Calculated properties

formula  symmetry  theory  elastic modulus C13 [GPa]  elastic modulus C33 [GPa]  elastic modulus C44 [GPa]  Poisson's ratio (Hill)  longitudinal wave velocity of the polycrystalline aggregate [km s⁻¹]  transverse sound velocity v_t of the polycrystalline aggregate [km s⁻¹]
PtPd2Al  #123  HSE06  174.0  260.7  98.54  0.349  4.817  2.321